{"compound": "Ag2CdGeTe3Se", "space_group": "Cm", "method": "r2SCAN meta-GGA", "electron-phonon coupling λ with 0.05 holes per atom in r2SCAN": 0.239, "logarithmic mean energy of the phonons that couple with 0.05 holes per atom in r2SCAN [meV]": 6.0, "superconducting temperature by anisotropic theory with 0.05 holes per atom in r2SCAN [K]": 0.0, "superconducting temperature with 0.05 holes per atom in r2SCAN [K]": 0.0}
{"compound": "CdSb₄Sn₂Zn", "space_group": "I4̄", "method": "r2SCAN meta-GGA", "electron-phonon coupling λ with 0.05 holes per atom in r2SCAN": 0.21, "logarithmic mean energy of the phonons that couple with 0.05 holes per atom in r2SCAN [meV]": 9.0, "superconducting temperature by anisotropic theory with 0.05 holes per atom in r2SCAN [K]": 0.0, "superconducting temperature with 0.05 holes per atom in r2SCAN [K]": 0.0}
{"compound": "AlNaTe₂", "space_group": "I4/mcm", "method": "r2SCAN meta-GGA", "electron-phonon coupling λ with 0.05 holes per atom in r2SCAN": 0.326, "logarithmic mean energy of the phonons that couple with 0.05 holes per atom in r2SCAN [meV]": 9.4, "superconducting temperature by anisotropic theory with 0.05 holes per atom in r2SCAN [K]": 0.1, "superconducting temperature with 0.05 holes per atom in r2SCAN [K]": 0.0}
{"compound": "CdCu₂GeS₂Se₂", "space_group": "C2", "method": "r2SCAN meta-GGA", "electron-phonon coupling λ with 0.05 holes per atom in r2SCAN": 0.13, "logarithmic mean energy of the phonons that couple with 0.05 holes per atom in r2SCAN [meV]": 12.2, "superconducting temperature by anisotropic theory with 0.05 holes per atom in r2SCAN [K]": 0.0, "superconducting temperature with 0.05 holes per atom in r2SCAN [K]": 0.0}
{"compound": "Ag2Se", "space_group": "Pnma", "method": "r2SCAN meta-GGA", "electron-phonon coupling λ with 0.05 holes per atom in r2SCAN": 0.283, "logarithmic mean energy of the phonons that couple with 0.05 holes per atom in r2SCAN [meV]": 7.5, "superconducting temperature by anisotropic theory with 0.05 holes per atom in r2SCAN [K]": 0.0, "superconducting temperature with 0.05 holes per atom in r2SCAN [K]": 0.0}
{"compound": "GeSb₂Te₄", "space_group": "R3m", "method": "r2SCAN meta-GGA", "electron-phonon coupling λ with 0.05 holes per atom in r2SCAN": 0.315, "logarithmic mean energy of the phonons that couple with 0.05 holes per atom in r2SCAN [meV]": 8.1, "superconducting temperature by anisotropic theory with 0.05 holes per atom in r2SCAN [K]": 0.0, "superconducting temperature with 0.05 holes per atom in r2SCAN [K]": 0.0}
{"compound": "InSbS", "space_group": "C2/m", "method": "r2SCAN meta-GGA", "electron-phonon coupling λ with 0.05 holes per atom in r2SCAN": 0.434, "logarithmic mean energy of the phonons that couple with 0.05 holes per atom in r2SCAN [meV]": 4.6, "superconducting temperature by anisotropic theory with 0.05 holes per atom in r2SCAN [K]": 0.5, "superconducting temperature with 0.05 holes per atom in r2SCAN [K]": 0.3}
{"compound": "CuSSb", "space_group": "Pnma", "method": "r2SCAN meta-GGA", "electron-phonon coupling λ with 0.05 holes per atom in r2SCAN": 0.222, "logarithmic mean energy of the phonons that couple with 0.05 holes per atom in r2SCAN [meV]": 9.4, "superconducting temperature by anisotropic theory with 0.05 holes per atom in r2SCAN [K]": 0.0, "superconducting temperature with 0.05 holes per atom in r2SCAN [K]": 0.0}
{"compound": "Ca₂In₂S₅", "space_group": "P3̄m1", "method": "r2SCAN meta-GGA", "electron-phonon coupling λ with 0.05 holes per atom in r2SCAN": 0.116, "logarithmic mean energy of the phonons that couple with 0.05 holes per atom in r2SCAN [meV]": 14.6, "superconducting temperature by anisotropic theory with 0.05 holes per atom in r2SCAN [K]": 0.0, "superconducting temperature with 0.05 holes per atom in r2SCAN [K]": 0.0}
{"compound": "Ag₂HgS₂Se₂Si", "space_group": "C2", "method": "r2SCAN meta-GGA", "electron-phonon coupling λ with 0.05 holes per atom in r2SCAN": 0.654, "logarithmic mean energy of the phonons that couple with 0.05 holes per atom in r2SCAN [meV]": 5.0, "superconducting temperature by anisotropic theory with 0.05 holes per atom in r2SCAN [K]": 1.4, "superconducting temperature with 0.05 holes per atom in r2SCAN [K]": 1.3}
{"compound": "Cu3PSe4", "space_group": "Pmn21", "method": "r2SCAN meta-GGA", "electron-phonon coupling λ with 0.05 holes per atom in r2SCAN": 0.143, "logarithmic mean energy of the phonons that couple with 0.05 holes per atom in r2SCAN [meV]": 14.0, "superconducting temperature by anisotropic theory with 0.05 holes per atom in r2SCAN [K]": 0.0, "superconducting temperature with 0.05 holes per atom in r2SCAN [K]": 0.0}
{"compound": "BeSnAsP", "space_group": "Cc", "method": "r2SCAN meta-GGA", "electron-phonon coupling λ with 0.05 holes per atom in r2SCAN": 0.279, "logarithmic mean energy of the phonons that couple with 0.05 holes per atom in r2SCAN [meV]": 28.2, "superconducting temperature by anisotropic theory with 0.05 holes per atom in r2SCAN [K]": 0.0, "superconducting temperature with 0.05 holes per atom in r2SCAN [K]": 0.0}
{"compound": "OsSSb", "space_group": "P2₁/c", "method": "r2SCAN meta-GGA", "electron-phonon coupling λ with 0.05 holes per atom in r2SCAN": 0.509, "logarithmic mean energy of the phonons that couple with 0.05 holes per atom in r2SCAN [meV]": 21.9, "superconducting temperature by anisotropic theory with 0.05 holes per atom in r2SCAN [K]": 3.5, "superconducting temperature with 0.05 holes per atom in r2SCAN [K]": 3.0}
{"compound": "AlSb", "method": "r2SCAN meta-GGA", "electron-phonon coupling λ with 0.05 holes per atom in r2SCAN": 0.254, "logarithmic mean energy of the phonons that couple with 0.05 holes per atom in r2SCAN [meV]": 16.5, "superconducting temperature by anisotropic theory with 0.05 holes per atom in r2SCAN [K]": 0.0, "superconducting temperature with 0.05 holes per atom in r2SCAN [K]": 0.0}
{"compound": "BCuHg₂S₄", "space_group": "I4̄", "method": "r2SCAN meta-GGA", "electron-phonon coupling λ with 0.05 holes per atom in r2SCAN": 0.433, "logarithmic mean energy of the phonons that couple with 0.05 holes per atom in r2SCAN [meV]": 13.5, "superconducting temperature by anisotropic theory with 0.05 holes per atom in r2SCAN [K]": 0.8, "superconducting temperature with 0.05 holes per atom in r2SCAN [K]": 0.7}
{"compound": "chalcopyrite ZnSnP2", "space_group": "I-42d", "method": "r2SCAN meta-GGA", "electron-phonon coupling λ with 0.05 holes per atom in r2SCAN": 0.178, "logarithmic mean energy of the phonons that couple with 0.05 holes per atom in r2SCAN [meV]": 17.7, "superconducting temperature by anisotropic theory with 0.05 holes per atom in r2SCAN [K]": 0.0, "superconducting temperature with 0.05 holes per atom in r2SCAN [K]": 0.0}
{"compound": "CsTmCdTe3", "space_group": "Cmcm", "method": "r2SCAN meta-GGA", "electron-phonon coupling λ with 0.05 holes per atom in r2SCAN": 0.164, "logarithmic mean energy of the phonons that couple with 0.05 holes per atom in r2SCAN [meV]": 6.6, "superconducting temperature by anisotropic theory with 0.05 holes per atom in r2SCAN [K]": 0.0, "superconducting temperature with 0.05 holes per atom in r2SCAN [K]": 0.0}
{"compound": "B3 AlP", "method": "r2SCAN meta-GGA", "electron-phonon coupling λ with 0.05 holes per atom in r2SCAN": 0.288, "logarithmic mean energy of the phonons that couple with 0.05 holes per atom in r2SCAN [meV]": 26.6, "superconducting temperature by anisotropic theory with 0.05 holes per atom in r2SCAN [K]": 0.0, "superconducting temperature with 0.05 holes per atom in r2SCAN [K]": 0.0}
{"compound": "Cu₂HgSSe₃Sn", "space_group": "Cm", "method": "r2SCAN meta-GGA", "electron-phonon coupling λ with 0.05 holes per atom in r2SCAN": 0.117, "logarithmic mean energy of the phonons that couple with 0.05 holes per atom in r2SCAN [meV]": 9.3, "superconducting temperature by anisotropic theory with 0.05 holes per atom in r2SCAN [K]": 0.0, "superconducting temperature with 0.05 holes per atom in r2SCAN [K]": 0.0}
{"compound": "Ag2HgGeSe3S", "space_group": "Cm", "method": "r2SCAN meta-GGA", "electron-phonon coupling λ with 0.05 holes per atom in r2SCAN": 0.521, "logarithmic mean energy of the phonons that couple with 0.05 holes per atom in r2SCAN [meV]": 5.2, "superconducting temperature by anisotropic theory with 0.05 holes per atom in r2SCAN [K]": 0.8, "superconducting temperature with 0.05 holes per atom in r2SCAN [K]": 0.7}
{"compound": "Al₂InP₃", "space_group": "Cc", "method": "r2SCAN meta-GGA", "electron-phonon coupling λ with 0.05 holes per atom in r2SCAN": 0.263, "logarithmic mean energy of the phonons that couple with 0.05 holes per atom in r2SCAN [meV]": 22.0, "superconducting temperature by anisotropic theory with 0.05 holes per atom in r2SCAN [K]": 0.0, "superconducting temperature with 0.05 holes per atom in r2SCAN [K]": 0.0}
{"compound": "AlTe", "space_group": "R3m", "method": "r2SCAN meta-GGA", "electron-phonon coupling λ with 0.05 holes per atom in r2SCAN": 0.212, "logarithmic mean energy of the phonons that couple with 0.05 holes per atom in r2SCAN [meV]": 11.2, "superconducting temperature by anisotropic theory with 0.05 holes per atom in r2SCAN [K]": 0.0, "superconducting temperature with 0.05 holes per atom in r2SCAN [K]": 0.0}
{"compound": "Nd₂Sn₄Sr₃", "space_group": "P2₁/c", "method": "r2SCAN meta-GGA", "electron-phonon coupling λ with 0.05 holes per atom in r2SCAN": 0.74, "logarithmic mean energy of the phonons that couple with 0.05 holes per atom in r2SCAN [meV]": 6.4, "superconducting temperature by anisotropic theory with 0.05 holes per atom in r2SCAN [K]": 3.0, "superconducting temperature with 0.05 holes per atom in r2SCAN [K]": 2.7}
{"compound": "CdGa₄P₄S", "space_group": "R3m", "method": "r2SCAN meta-GGA", "electron-phonon coupling λ with 0.05 holes per atom in r2SCAN": 0.25, "logarithmic mean energy of the phonons that couple with 0.05 holes per atom in r2SCAN [meV]": 20.7, "superconducting temperature by anisotropic theory with 0.05 holes per atom in r2SCAN [K]": 0.0, "superconducting temperature with 0.05 holes per atom in r2SCAN [K]": 0.0}